amorphous In-Zn mixed oxide with a molar In-to-Zn ratio of 1:2, O atom (neighbours Zn at 1.92 Å (which has 4 O), In at 2.08 Å (4 O), In at 2.15 Å (5 O), Zn at 2.19 Å (5 O); 3.19 Å from the defect) at interstitial H (charge -1; as H on metal; nearest metals In at 1.8 Å, Zn at 1.9 Å, Zn at 2.1 Å, In at 2.9 Å and In at 2.9 Å) / DFT-r2SCAN (remark: not checked against measurements; a learned potential made the glass; usually not the lowest form at this charge; without the cell's charged background, about 0.2 eV higher per unit of positive charge; with the core hole its sign may differ) / initial-state ΔBE(O 1s) vs. the O mean in the defect-free film -0.10 eV / O 1s BE shift (initial state only, same atom, defective minus pristine) -0.51 eV
amorphous Ga-Zn mixed oxide with a molar Ga-to-Zn ratio of 5:1, O atom (bonded to 3 Ga; 3.43 Å from the defect) at interstitial H (charge +1; as a hydroxyl; nearest metals Ga at 2.4 Å, Ga at 2.4 Å, Ga at 2.8 Å, Zn at 2.9 Å and Ga at 3.0 Å) / DFT-r2SCAN (remark: not checked against measurements; a learned potential made the glass; without the cell's charged background, about 0.2 eV higher per unit of positive charge; with the core hole its sign may differ) / initial-state ΔBE(O 1s) vs. the O mean in the defect-free film 0.14 eV / O 1s BE shift (initial state only, same atom, defective minus pristine) 0.05 eV